First-principles data

r2SCAN with half a core hole predicts that an O atom (neighbours Ga at 1.84 Å (which has 4 O), Ga at 1.89 Å (5 O), In at 2.14 Å (6 O)) in glassy InGaZnO4 (defect-free, quenched sample 7, 1 eV broadening, energy scale calibrated to ZnO's measured peak) (remark: not checked against measurements; a learned potential made the glass) has an oxygen K-edge photoabsorption cross section at peak 1 of 3 of 1.14 Mb, an O K-edge XAS peak cross-section (peak 2 of 3) of 1.12 Mb and a σ_peak (O K-edge XAS, peak 3 of 3) of 0.74 Mb.